DyRhSn (P-62m, no. 189), (11-21) surface plane by RPBE → RPBE dissociative adsorption energy of CH4 (adjacent fragments) 0.32 eV
Gd2Cu2In (P4/mbm, no. 127), (001) surface plane by RPBE → RPBE dissociative adsorption energy of CH4 (adjacent fragments) -0.34 eV
Ir3ZnB2 (I-4m2), (001) surface by RPBE (remark: on the first side of (001), nearest to Ir and Zn) → RPBE dissociative adsorption energy of CH4 (adjacent fragments) 0.60 eV
C15 LaPt2 (Fd-3m, no. 227), (100) surface plane by RPBE → RPBE dissociative adsorption energy of CH4 (adjacent fragments) 0.29 eV
TbNiAl (P-62m, no. 189), (11-21) surface plane by RPBE → RPBE dissociative adsorption energy of CH4 (adjacent fragments) 0.09 eV
Dy3IrPt2Sn3 (P-62m, no. 189), (11-21) surface plane by RPBE → RPBE dissociative adsorption energy of CH4 (adjacent fragments) 0.52 eV
LaCuSn (P63/mmc, no. 194), (10-12) surface plane by RPBE → RPBE dissociative adsorption energy of CH4 (adjacent fragments) 0.28 eV
EuNi2Ga3 (Cmcm, no. 63), (100) surface plane by RPBE → RPBE dissociative adsorption energy of CH4 (adjacent fragments) 0.68 eV
MgPt2 (Pnma), (210) surface by RPBE → RPBE dissociative adsorption energy of CH4 (adjacent fragments) 0.55 eV
LaPd2Al3 (P6/mmm, no. 191), (10-10) surface plane by RPBE → RPBE dissociative adsorption energy of CH4 (adjacent fragments) 0.07 eV
CeIrSb (Pnma), (010) surface by RPBE (remark: on (010), nearest to Ir) → RPBE dissociative adsorption energy of CH4 (adjacent fragments) 0.55 eV
Pd8Sb (I4/mmm, no. 139), (301) surface plane by RPBE → RPBE dissociative adsorption energy of CH4 (adjacent fragments) 0.72 eV
LuIrSb (F-43m, no. 216), (111) surface plane by RPBE → RPBE dissociative adsorption energy of CH4 (adjacent fragments) 0.05 eV
ThPt2 (Fd-3m), (100) surface by RPBE → RPBE dissociative adsorption energy of CH4 (adjacent fragments) -0.13 eV
Pd6Ge2P (P-62m, no. 189), (11-21) surface plane by RPBE (remark: on the PdP side of (11−21), nearest to Pd) → RPBE dissociative adsorption energy of CH4 (adjacent fragments) 1.21 eV
LaNi2Al3 (Cmcm, no. 63), (110) surface plane by RPBE → RPBE dissociative adsorption energy of CH4 (adjacent fragments) 0.11 eV